| Formula | Symmetry | System | Method | Remark | Result |
|---|---|---|---|---|---|
| CsNaHgTe2 | C2/m | neutral Cs vacancy, 30-atom cell, from the pure elements | DFT (r2SCAN) | - | defect formation energy 3.7 eV |
| Zr2Ti2Se5Te3 | P1 | - | DFT (LDA) | - | average DOS within approximately ±0.4 eV of the Fermi level 0.420 states/eV per atom |
| scandium monoselenide | P63/mmc | - | optB88-vdW | - | average DOS within approximately ±0.4 eV of the Fermi level 0.535 states/eV per atom |
| palladium antimonide (Pd3Sb2) | Ibam | (010) surface plane, 21.7-Å-thick slab | DFT (r2SCAN) | - | surface formation energy 0.6 J/m² |
| Ti-Pd-In compound TiPdIn | P63/mmc | Pd_Ti[0], 36-atom supercell, referenced to the pure elements | r2SCAN+SOC | doubtful: it includes the strain energy of another functional's geometry | defect formation energy -0.1 eV |
| Rh2PtAl | I-4m2 | Pb substituting for Al, 1 in 8 | BEEF-vdW | doubtful: it includes the strain energy of another functional's geometry | substitution energy E_sub 2.5 eV |
| Co-Ni compound Co4Ni5 | I4/mmm | (100) surface plane, 11.0-Å-thick slab | hybrid DFT (HSE06) | - | magnetic moment 1.3 Bohr magnetons per atom |
| thulium | - | thin (001)-oriented layer, approx. thickness 8 Å, Zr instead of the outermost Tm | HSE03 | doubtful | magnetic moment 1.1 Bohr magnetons per atom |
| BaGeAs2O8 | C2/m | V_As[0], supercell size: 36 atoms | DFT (r2SCAN) | - | calculated largest spacing between adjacent energy levels near the Fermi level 1.627 eV; calculated energy gap between occupied and unoccupied states 1.627 eV |
| CoAl6Ge2 | P31m | neutral Al vacancy (10-fold site), 27-atom cell, from the pure elements | PET-OMAD-S (machine-learned potential) | - | defect formation energy 1.3 eV |
| MgCd4Se2Te3 | Cm | - | DFT (r2SCAN) | - | average volume per atom 32 Å³ per atom |
| indium aluminum antimonide (In2AlSb3) | P1 | Mg_Al, 1-in-6 replacement | DFT-PBEsol | - | lattice constant a 4.325 angstrom; b-axis lattice constant 4.323 angstrom; unit-cell edge length c 8.479 angstrom; avg. dopant–NN distance (5 neighbors) 2.998 angstrom; ΔV_atom/V_atom 0.431 % |
| Na2CdBr3Cl | Amm2 | - | DFT-PBEsol | - | avg. distance from Cl to its 4 NNs 2.732 angstrom |
| ZrSeTe | - | neutral Te-on-Se antisite in a sheet, 48-atom cell, from the pure elements | BEEF-vdW | doubtful: it includes the strain energy of another functional's geometry | defect formation energy 0.7 eV |
| Ti2HfIr2CoAlGa | I212121 | - | DFT (r2SCAN) | - | calculated density 11.40 g cm⁻³; mean nearest-neighbour distance 2.634 angstrom; lattice constant a 5.714 angstrom; b-axis lattice constant 5.715 angstrom; avg. distance from Al to its 13 NNs 2.800 angstrom; avg. distance from Ga to its 13 NNs 2.805 angstrom |
| Pt-Ag compound PtAg3 | R-3m | (11-20) surface plane, 8.4-Å-thick slab | HISS | - | calculated band gap 0.0 eV |